Simulation summary

At the HSE06 on r2SCAN geometries level, an O atom (bonded to 3 In; 3.10 Å from the defect) at an O vacancy holding one H (charge -1; as H on metal; the missing O was bonded to 3 In and 1 Zn; nearest metals In at 2.1 Å, Zn at 2.3 Å, In at 2.5 Å, In at 2.8 Å and Ga at 3.0 Å) in amorphous InGaZnO4 (remark: such values missed their lab check; a learned potential made the glass; it may ionize in a larger cell; metals trap two of the electrons, and in HSE06 such forms are almost never as stable as charge +1; includes a lasting rearrangement of the glass) shows a ¹⁷O quadrupolar coupling constant C_Q of 6.47 MHz.

At the HSE06-D3(BJ)//r2SCAN+rVV10 level, the reaction O-H* + Sb(OEt)3 → O-Sb(OEt)2* + EtOH (first ligand exchange) on α-cristobalite SiO2(101) with 4.9 single Si-OH groups per nm² (surface cell area 1.63 nm²) (remark: not checked against measurements) shows an E_ads of the unreacted molecule (negative = bound) of -1.34 eV, a reaction energy ΔE, separated reactants → separated products of -0.88 eV, a reaction energy from separated reactants to separated products, best site found of -1.11 eV, a ΔE_rxn from the separated reactants to the adsorbed products, prior to desorption of -1.69 eV and an energy required to desorb the gaseous product of 0.80 eV.